DFT results

r²SCAN gives Sn-119 Mossbauer data on SnInMg (P2/m) a Sn isomer shift δ (vs. CaSnO3 or SnO2) of 2.56 mm/s, a Sn Mössbauer ΔEQ of -0.34 mm/s, a principal component of the electric field gradient at the tin site of 3.78 ×10²¹ V/m² and an EFG asymmetry parameter η at the Sn site of 0.67.